Calculated properties

an O vacancy with 2 Y in place of 2 Hf beside it near the interface of amorphous HfO2 on amorphous InGaZnO4, 0.0 Å into the amorphous HfO2 from interface 1
functional: DFT-HSE06
remark: one site in one model; shallow levels aren't counted; a nearby site is lower; a lower state of another sort isn't counted; includes a wider rearrangement of the stack
equilibrium charge state over the entire bandgap of amorphous InGaZnO$_4$: 0.00 e

an O vacancy with added H near the interface of amorphous Al2O3 on amorphous InGaZnO4, 2.0 Å into the amorphous Al2O3 from interface 2
functional: HISS
remark: one site in one model; shallow levels aren't counted; the passivant doesn't stay bonded at the defect; a nearby site is lower; a lower state of another sort isn't counted; includes a wider rearrangement of the stack
equilibrium charge state over the entire bandgap of amorphous InGaZnO$_4$: 3 e

an O vacancy near the interface of amorphous SiO2 on amorphous InGaZnO4, 5.3 Å into the amorphous InGaZnO4 from interface 2, at a site bonded to 2 In + 2 Zn
functional: HISS
remark: one site in one model; shallow levels aren't counted; a lower structure may be missing
equilibrium charge state over the entire bandgap of amorphous InGaZnO$_4$: 2 e